DFT results

Q: What does DFT-r2SCAN give for the (Mg_U + U_Mg) defect complex in Ba₂MgUO₆ (Fm3̄m, No. 225) (charge: 0)?
A: The swap energy ΔE$_{swap}$ for two nearby atoms is 3.37 eV.

Task: estimate the r²SCAN with HSE06 band edges result for the point defect Al$_\text{Mg}$ in La$_2$MgGeO$_6$ (R-3) (in the growth environment that most promotes this defect) (remark: further charges may be stable).
Answer: E$_{form}$ (E$_F$ at midgap) 0.16 eV

Task: estimate the DFT-HSE06 result for a random alloy of YGdO3 (Ia-3).
Answer: calculated band gap E$_g$ 5.38 eV

Q: What does DFT-r2SCAN give for a BaIn(010) slab (Cmcm) (outermost layer Ba, subsurface Ba and 2 In)?
A: The shift of the outer Ba atoms toward the vacuum, relative to the slab midplane is 0.02 angstrom.